Formula; Space group; System; Functional; Remark; Result; lab value
trigonal GaInCu2O4; No. 164; -; PBE; -; "isotropic shear modulus μ (Hill approximation) 41.64 GPa; VRH-averaged elastic modulus E 112.9 GPa; elastic constant C11 171.5 GPa; elastic constant C12 78.25 GPa; elastic constant C13 94.94 GPa"; -
triclinic SnMg4GeSi2O12; No. 1; -; HSE06; -; calculated direct gap Eg,dir 4.737 eV; -
tetragonal PbZrBa2O6; No. 123; +0.5% biaxial strain parallel to (110); PBE; -; average volume per atom 16 Å^3/atom; -
GeTaVS6; -; sheet, on the lattice of SnTaVS6; r2SCAN; -; ionization energy 5.8 eV; -
tetragonal V8CO; No. 123; external pressure of 6 GPa; PBE; -; "unit-cell parameter a 3.923 angstrom; lattice constant c 7.800 angstrom; calculated density 6.026 g/cm^3; ⟨dNN⟩ 2.115 angstrom; average distance from the O site to its 6 nearest neighbors 1.956 angstrom"; -
monoclinic Ga4GeSe8; No. 12; -; r2SCAN; doubtful: it includes the strain energy of another functional's geometry; E_f -0.4 eV atom⁻¹; -
L12 FeNi3; No. 221; +1% biaxial strain parallel to (001); MACE-MPA-0 (machine-learned potential); -; "E_strained − E_unstrained 1.941 meV/atom; average of the two in-plane principal stresses (tension taken as positive) 2.712 GPa"; -
Ti2Rh5Co2Al5; P4mm; -; PBEsol; -; average volume per atom 13 Å^3/atom; -
tetragonal ZrHf3O8; No. 115; -; PBEsol; -; calculated direct gap Eg,dir 4.288 eV; -
gamma-Ge3N4; Fd-3m; -; GLLB-SC; -; calculated direct gap Eg,dir 3.530 eV; -
trigonal InY2N3; No. 164; -; PBE; -; average volume per atom 14 Å^3/atom; -
monoclinic CoRu3Mo2; No. 8; +2.4% uniaxial deformation along [010]; PBE; -; average volume per atom 14 Å^3/atom; -
ZnSn3O4; I4mm; -; PBE+D3(BJ); -; "lowest Γ-point phonon frequency excluding acoustic modes (imaginary reported as negative) 79.09 1/cm; direction-averaged optical dielectric constant 7.467; isotropically averaged refractive index n(λ → ∞) 2.733"; -
PdNiGe; P3m1; -0.8% biaxial strain in the (0001) plane; MACE-MPA-0 (machine-learned potential); -; "E_strained − E_unstrained 0.871 meV/atom; average of the two in-plane principal stresses (tension taken as positive) -1.221 GPa"; -
trigonal In2TeSe; No. 156; -; r2SCAN+D3(BJ); -; "unit-cell parameter a 4.176 angstrom; lattice constant c 17.32 angstrom; calculated density 5.538 g/cm^3; ⟨dNN⟩ 2.742 angstrom"; -
rhombohedral GeSe; R3m; -; AM05; -; calculated band gap 0.3 eV; GeSe (orthorhombic, Pnma): band gap = 1.16 eV